Calculated properties

manganese phosphide (No. 129) by r²SCAN → heat of formation -0.28 eV per atom; vs experiment: MnP (phase not stated): formation enthalpy = -96.3 kJ/mol (298 K, relative to white phosphorus)
PbMnO3 (R-3m) by r²SCAN+U → net magnetization 0.60 μB/atom
(C2H8N)2(Br2)Br2 (No. 12) by HSE06+D3 → net magnetization 0.00 μB/atom
RbTcN2 (No. 122) by r²SCAN+rVV10 → calculated band gap 0.00 eV